Calculated properties

Compound	Case	Theory	Remark	¹⁷O C_Q [MHz]
amorphous phase of InGaZnO$_{4}$ (270 K/ps quench)	O atom (bonded to 1 In and 3 Zn; 2.85 Å from the defect) at interstitial H (charge +1; as a hydroxyl; nearest metals Ga at 2.4 Å, Zn at 2.4 Å, Zn at 2.6 Å, Zn at 2.9 Å and Zn at 3.2 Å)	LAK on r2SCAN geometries	such values missed their lab check; a learned potential made the glass	1.10